Calculations on Pu2Fe [P-62m] with DFT (PBEsol) (remark: doubtful: the result may have an error that comes from the set-up or the analysis) yield a mean distance from the Fe site to its first shell of neighbours of 2.772 Å.